Calculated properties

Crystal, System, Theory, Remark, ΔEr averaged over coverage from 0 to this value [eV], Mean ΔE_rxn from 1.7 nm⁻² up to this coverage [eV]
"HF/In2O3(111) (bixbyite phase, coverage 3.4 nm⁻², clean starting surface)", "reaction HF(g) → HF(surface, split or whole), 1.78 nm² cell", r2SCAN+rVV10, "not checked against measurements; a rebuilt layer, which a real surface needn't reach", -1.73, -1.40